Pd3SeS5 (R3) / LDA / electronic DOS in a window of about ±0.2 eV centered on the Fermi energy 0.344 states/eV per atom
tetragonal Ag5Al2 intermetallic (I4/mmm, No. 139), at 7.5 GPa / r2SCAN+SOC / electronic DOS in a window of about ±0.2 eV centered on the Fermi energy 0.210 states/eV per atom
tetragonal MgPd6Ga intermetallic (P4/mmm, No. 123) / LDA / electronic DOS in a window of about ±0.2 eV centered on the Fermi energy 0.967 states/eV per atom
cubic CuNb intermetallic (Pm-3m, No. 221), constrained to the CuZr lattice / LDA / electronic DOS in a window of about ±0.2 eV centered on the Fermi energy 0.780 states/eV per atom / average v_F 3.564 10⁵ m/s